DFT results

Calculations on SrAg2O3 (space group Pmmn) with r²SCAN yield a DOS at the Fermi level of 0.24 per eV per atom.
With r²SCAN, we obtain for YbAu3Ga7 (space group R-3c) a NN Au–Ga separation of 2.59 angstrom and a NN Yb–Ga separation of 3.24 angstrom.
With r²SCAN, we obtain for YPd5Ga (space group P4/mmm) an abs. cross section per particle volume (small sphere in water, 400–700 nm) of 13 μm²/μm³ and an abs. cross section per particle volume (small sphere in water, 700–1350 nm) of 6.3 μm²/μm³.
Calculations on C20H15BrO3S (space group P2_1) with r²SCAN+rVV10 yield a NN C–H separation of 1.08 angstrom, a NN C–O separation of 1.22 angstrom, a shortest C–C bond length of 1.34 angstrom, a NN C–S separation of 1.73 angstrom and a NN C–Br separation of 1.89 angstrom.